DFT results

At the TM level, orthorhombic LiH₂OCl (space group Pmma, No. 51) shows a theoretical min. direct gap of 5.521 eV. At the SevenNet-0 (machine-learned potential) level, monoclinic LuLaRb₂Te₄ (space group P2/m, No. 10) shows a K0 of 22 GPa.